DFT results

Q: What does PBEsol ΔSCF on r2SCAN+rVV10 geometries give for a Si atom (in C3H9Si; bonded to 3 C, and to O of the surface) of reacted SiMe3Cl (split into C3H9Si (on O) and Cl (with no bond to the surface)) on Ge(100)-(2×1):H,OH with one of each on every dimer and all OH along the same edge of the row (adsorbed at a surface density of 0.78 × 10¹⁴ per cm²) (remark: its lab check passed, but had no case like this; other products may be lower)?
A: The Si 2p3/2 BE (vs. E_vac of the adsorbate-free surface, one-point calibration to experiment) is 105.79 eV.

Q: What does scalar-relativistic LDA give for a single gas-phase pair of neutral As and Ru atoms (head-on impact, CM-frame energies, lowest electronic state obtained) (remark: not checked against measurements)?
A: The minimum approach distance at an energy of 1 eV is 1.657 Å, the minimum approach distance at an energy of 3 eV is 1.609 Å, the minimum approach distance at an energy of 10 eV is 1.495 Å, the minimum approach distance at an energy of 30 eV is 1.327 Å, the minimum approach distance at an energy of 100 eV is 1.096 Å and the minimum approach distance at an energy of 300 eV is 0.863 Å.

Task: estimate the r2SCAN result for an O atom (bonded to 2 In, 1 Ga and 1 Zn; 3.09 Å from the defect) at interstitial H (charge +1; as a hydroxyl; nearest metals Ga at 2.5 Å, Zn at 2.5 Å, Zn at 2.7 Å, Ga at 2.7 Å and Ga at 2.8 Å) in amorphous InGaZnO4 (remark: not checked against measurements; a learned potential made the glass; includes a lasting rearrangement of the glass; without the cell's charged background, about 0.2 eV higher per unit of positive charge; with the core hole its sign may differ).
Answer: initial-state oxygen 1s core-electron binding energy minus its mean value in the film without defects 0.16 eV and O 1s BE shift (initial state only, same atom, defective minus pristine) 0.11 eV

Q: What does LAK on r2SCAN geometries give for a Zn atom (neighbours O at 1.93, 1.98, 2.01 and 2.33 Å; nearest metal Zn at 2.73 Å; 3.74 Å from the defect) at an O vacancy (charge +1; the missing O was bonded to 2 Ga and 1 Zn; nearest metals Ga at 1.7 Å, Zn at 2.6 Å, Zn at 3.1 Å, Ga at 3.2 Å and Zn at 3.5 Å) in amorphous indium gallium zinc oxide with an atomic ratio of In:Ga:Zn = 1:3:6 (remark: a learned potential made the glass; this form is never the stable one in HSE06)?
A: The site-projected s spin magnetisation (PAW sphere) is 0.002 electrons, the p-orbital spin population in the atom's PAW sphere is 0.000 electrons and the net spin of d character in the atom's projector augmented-wave sphere is 0.000 electrons.

Q: What does rev-vdW-DF2 give for Bi single atom + V_S(top) in free-standing 1H-NbS2 monolayer (initial adsorption site, atom arriving from below)?
A: The Bader charge of Bi is 0.92 e, the Hirshfeld magnetic moment of Bi is 0.00 μ_B, the total spin moment of the cell is 0 μ_B, the nearest-neighbor Bi–S distance is 2.63 Å and the nearest-neighbor Bi–Nb distance is 3.10 Å.

Q: What does r2SCAN+rVV10 give for SiCl4 adsorbed on silicon (100) surface, 2×1 dimer reconstruction, with one chlorine atom on each dimer atom (A = 1.18 nm² per cell)?
A: The Δμ per cell on adsorption (positive for positive end outward) is -0.02 e Å, the ZPVE contribution to the adsorption energy is 0.01 eV and the harmonic adsorption entropy at 250 °C and 1 bar is -145 J/(mol K).

Q: What does LDA give for (Y, Cl) co-doped anatase TiO2 (1 Y_Ti + 1 Cl_O in 8 f.u.) (lowest in energy of the arrangements tried, cell shape and volume relaxed, space group P1, parent anatase cell axes with a ≤ b) (remark: the same calculation in PBEsol on the r2SCAN+rVV10 structure missed its lab check; functionals give different space groups)?
A: The optical dielectric constant ε_opt (E ∥ a) is 6.35, the relative permittivity at optical frequencies for E ∥ b is 6.17 and the cc component of the high-frequency dielectric tensor ε∞ is 5.95.

Q: What does DD-RSH-CAM give for Li(Al) in AlN?
A: The most positive thermodynamically stable charge state is 4 e and the lowest thermodynamically stable charge state is -2 e.

Q: What does r2SCAN give for the Cu vacancy on Al-terminated θ-CuAl2(211) (ideal cut, lowest-energy termination) (remark: not checked against measurements; its lowest form is Al vacancy plus Al on Cu's site; a lower path may exist; this ideal face wouldn't be stable in equilibrium)?
A: The ν0 along [-111] from the Vineyard formula is 33 THz and the imaginary frequency at the top of the migration barrier along [-111], given as a positive number is 2.1 THz.

Task: estimate the r2SCAN with semicore states result for a Zn atom (bonded to 4 O at 1.99 to 2.03 Å) in indium zinc oxide (amorphous, 1 In per 3 Zn) (no defects, quench #4) (remark: such values missed their lab check; a learned potential made the glass).
Answer: ⁶⁷Zn C_Q -12.5 MHz

Q: What does r2SCAN-D4//ωB97X-D3(BJ) give for the electron-induced ion-pair dissociation of gaseous AlH2(OH2) into H2O⁺ and AlH2⁻ (remark: not checked against measurements)?
A: The reaction threshold energy from thermochemistry at 0 K is 12.09 eV.

Q: What does LDA give for perovskite SrTiO3 with 1 La for Sr and 1 Al for Ti in 4 formula units (lowest arrangement found, (001) film at -2% biaxial strain, space group P2, pseudocubic axes a ≤ b, single domain at 0 K and fixed strain) (remark: the same calculation in r2SCAN+rVV10 missed its lab check; for one orientation of the dopants; r2SCAN+rVV10 missed a lab check of how strain shifts anatase's soft mode; omits the quantum motion that keeps real SrTiO3 non-polar)?
A: The induced polarization along the film normal at E = 1 MV/cm (softer bias polarity) is 5.82 μC/cm2 and the volumetric energy storage density (ESD) at 1 MV/cm across the film thickness in the softer bias polarity is 2.86 J/cm³.

Task: estimate the r2SCAN with half a core hole result for an O atom (neighbours Ga at 1.84 Å (which has 4 O), In at 2.09 Å (5 O), In at 2.16 Å (6 O)) in amorphous indium gallium zinc oxide with an atomic ratio of In:Ga:Zn = 1:3:2 (quenched sample no. 3, free of defects, convolved with a 1 eV broadening function, energies calibrated on the observed peak of ZnO) (remark: such values missed their lab check; a learned potential made the glass).
Answer: X-ray absorption onset E_onset at the O K edge (0.25 Mb criterion) 531.69 eV, center of gravity of the O K-edge absorption from 528 to 548 eV 538.93 eV, photon energy of the 1st of 3 absorption maxima at the oxygen K edge 533.0 eV, O K-edge absorption peak energy (2nd of 3 peaks) 535.0 eV and energy of the 3rd of 3 peaks in the O K-edge XAS spectrum 539.2 eV

Q: What does r2SCAN-D4//ωB97X-D3(BJ) give for the reactant complex of the gas-phase ligand exchange Rh(C2H4)2Cp + Al(CH3)3 → Rh(C2H4)2(CH3) + Al(CH3)2Cp (spin-zero state) (remark: not checked against measurements)?
A: The H_rel (298 K, separated reactants as zero) is -37.9 kJ mol⁻¹.

Task: estimate the PBEsol + a Boltzmann size-effect model result for L12 Al3Zr (orientation-averaged, single crystal, diffuse surface scattering (p = 0)) (remark: not checked against measurements; its bulk resistivity comes from a calculation that missed its lab check).
Answer: 295 K resistivity of a 5 nm-thick film 17.9 μΩ·cm, 295 K resistivity of a 10 nm-thick film 13.6 μΩ·cm, 295 K resistivity of a 20 nm-thick film 11.3 μΩ·cm and 295 K resistivity of a 50 nm-thick film 9.92 μΩ·cm

Task: estimate the harmonic transition-state theory on r2SCAN+rVV10//rev-vdW-DF2 result for CH3CC* → CH2CC* + H* on Co(0001) (remark: the same calculation in rev-vdW-DF2 missed its lab check on barriers).
Answer: log₁₀ of the forward rate constant kf (s⁻¹) at 200 °C 6.1, log₁₀ of the forward rate constant kf (s⁻¹) at 300 °C 7.2, log₁₀ of the forward rate constant kf (s⁻¹) at 400 °C 8.1 and log10 of the site-normalized backward rate constant in s⁻¹ at unit coverages, 300 °C 8.7